DFT results

| crystal | space group | case | functional | remark | result |
|---|---|---|---|---|---|
| Zr3O | R-3c | under uniaxial strain of +2.25% in the [11-20] direction | HSE | - | DOS within ~0.2 eV of E_F 0.269 states/eV per atom; ΔE vs. the undeformed cell 4.702 meV/atom; tension-positive uniaxial stress 3.808 GPa |
| InDySe2 | R-3m | - | AM05+U | doubtful: the run may have ended in a false, metastable or unconverged electronic or spin state | DOS within ~0.2 eV of E_F 1.515 states/eV per atom; average Fermi velocity 1.272 10⁵ m/s; spin polarization ratio near the Fermi energy -79.35 %; maximum atom-resolved spin moment 4.588 μB |
| Ti5HfC4 | P3m1 | - | vdW-DF-C09 | - | DOS within ~0.2 eV of E_F 0.317 states/eV per atom |
| Hf3SSeTe4 | P3m1 | - | MN15-L | - | DOS within ~0.2 eV of E_F 0.168 states/eV per atom |
| In4SbSe3 | I4/mmm | - | GGA-PBEsol | - | DOS within ~0.2 eV of E_F 0.363 states/eV per atom |
| Ir2NiCuAl4 | Amm2 | - | DFT-LDA | - | DOS within ~0.2 eV of E_F 0.311 states/eV per atom |
| Sc4PSeS2 | P2/m | -1% isotropic strain within the (100) plane | r²SCAN | - | DOS within ~0.2 eV of E_F 0.422 states/eV per atom; ΔE vs. the undeformed cell 2.082 meV/atom; mean in-plane normal stress in the tension-positive convention -1.666 GPa |
| Pd3V4Ti2 | Fmm2 | +4.5% shear deformation between [010] and [001] | GGA-PBEsol | - | DOS within ~0.2 eV of E_F 1.323 states/eV per atom; ΔE vs. the undeformed cell 7.691 meV/atom; τ_shear 3.768 GPa |
| Hf2NbSe2Te4 | P3m1 | +4.5% biaxial strain in the (0001) plane, other dimensions held | LDA+SOC | - | DOS within ~0.2 eV of E_F 0.443 states/eV per atom |
| TaTi5Co2 | P-4m2 | - | r²SCAN | - | DOS within ~0.2 eV of E_F 1.306 states/eV per atom |
| TaRu4Au | F-43m | - | HSE | - | DOS within ~0.2 eV of E_F 0.959 states/eV per atom |
| Cd3Ni2Zr | P6/mmm | - | DFT-LDA | - | DOS within ~0.2 eV of E_F 0.826 states/eV per atom |